Computed values

ZrSiO₄ (space group I4₁/amd), Sn-for-Si substitution (Sn_Si), using elemental reference phases for the atomic chemical potentials by rev-vdW-DF2 with HSE06 band edges (remark: not converged with the cell's size; not checked against measurements) => formation energy with the Fermi level at midgap 6.15 eV, equilibrium charge state for a mid-gap Fermi level 0.00 e
Ni₃Si (space group Pm3̄m), Naᵢ migration by optB86b-vdW on r2SCAN geometries (remark: not checked against measurements) => migration energy for three-dimensional diffusion 1.58 eV, highest saddle-point energy along the Na diffusion path relative to bulk Na 7.23 eV
ferroelectric LiTaO₃ (space group R3c), Au at an interstitial site (Auᵢ), optimal growth conditions for doping, Au at 0 eV on a chemical-potential scale where the pure element is 0 by r2SCAN with HSE06 band edges (remark: a lower state may be missing; the guest may have taken a host atom's site; not checked against measurements) => charge-state +3 formation energy (E_F at the VB maximum) -3.33 eV, charge-state +2 formation energy (E_F at the VB maximum) -1.19 eV, charge-state +1 formation energy (E_F at the VB maximum) 1.02 eV, formation energy with the Fermi level at midgap 3.73 eV
GaF₃(011̄2), fivefold site, reaction Ga(DME)* + 3 F* → Ga vacancy + GaF3(DME)(g) (DME = 1,2-dimethoxyethane) at a top Ga atom (originally bonded to 5 F), 2.01 nm² supercell by ωB97M-V//r2SCAN+rVV10 (remark: not checked against measurements) => ΔE_des of the etch product 5.14 eV
one extra Co atom in phosphosilicate glass whose P:Si atomic ratio is 1:8, q = 0, mean over supercells by PBEsol on r2SCAN geometries (remark: not checked against measurements; the glass is a bond-switching model; a lower path may be missing) => migration barrier over 10 Å from the lowest-energy site 2.08 eV
short-circuited Rh(111)/Hf₀.₅Zr₀.₅O₂(111)/Rh(111) capacitor with the film in the ferroelectric Pca2_1 phase, 6 cation planes thick, ordered alloy, fcc Rh strained to fit the film, abrupt single-domain model, polarization counted from cubic fluorite, with 1 O removed for each outermost cation at its top interface by PBEsol on r2SCAN+rVV10 geometries (remark: not checked against measurements; such voltages were far off in lab checks, mostly with the wrong sign) => built-in bias V_bi (TE minus BE electron barrier, D = 0) -0.45 V
amorphous SiO2 with 4.1 OH per nm², reaction O-H* + O-Ti(OEt)3* → (O)2Ti(OEt)2* + EtOH (later ligand exchange; following O-H* + Ti(OEt)4 → O-Ti(OEt)3* + EtOH; the grafted Ti is bonded to one O of the surface), 1.45 nm² cell by r2SCAN+rVV10 (remark: one patch of a glass that a learned potential made; charges from the smooth valence density) => Bader atomic charge on the reacting H centre at the saddle point 0.65 e, Bader atomic charge on the reacting Ti centre at the saddle point 2.28 e
clean InN(0001̄)-(2×2) with In adatoms, reaction N2H4(g) → NH2* + NH2* (dissociative adsorption; NH2 goes to the In adatom and NH2 to the N rest atom) at an adatom and the nearest rest atom (bare In and bare N), 1.30 nm² supercell by r2SCAN+rVV10 (remark: not checked against measurements) => adsorption energy before reaction (negative if bound) -1.52 eV, energy change on going from the separated reactants to the product -2.41 eV